HSE06 predicts that O vacancy with added H near the amorphous Al₂O₃/amorphous SiO₂ interface (within non-crystalline Al₂O₃, 1.2 Å from interface no. 1) (remark: one site in one model; a nearby site is lower; a lower state of another sort isn't counted; includes a wider rearrangement of the stack; a lower structure may be missing; not checked against measurements) has a binding energy (positive if bound) relative to interstitial H 2.1 Å into the amorphous Al2O3 (Fermi level at mid-gap of amorphous Al2O3) of 0.66 eV.